PET-OMat-S (machine-learned potential) gives the (10-10) surface of Li3N (space group P6/mmm) (15.6 Å film) a surface energy per unit area of 0.5 J/m².

r²SCAN predicts that neutral Sn on the Cd site (Sn_Cd) in cadmium orthostannate (Cd2SnO4) (space group Pbam) (28-site supercell, all Δμ = 0 relative to the elemental phases) (remark: doubtful: it includes the strain energy of another functional's geometry) has a formation enthalpy of 0.8 eV.